{"compound": "OH-terminated amorphous SiO2 (4.1 OH nm⁻²)", "system": "reaction O-H* + Ru(EtCp)2 → O-Ru(EtCp)* + EtCpH (Ru(EtCp)2 = bis(ethylcyclopentadienyl)ruthenium) at a full inhibitor layer of 1,3-diisopropylimidazol-2-ylidene (bound by IiPr + H* → C9H17N2*; 0.7 per nm²), in-plane cell area 1.45 nm², pressure of the gas 10 Pa", "method": "transition-state theory on optB88-vdW//r2SCAN+rVV10", "remark": "not checked against measurements; one patch of a glass that a learned potential made; the slab has a lower form; with estimated vibrations", "log10(k_des/s⁻¹) of the gaseous product at 250 °C": 0.9}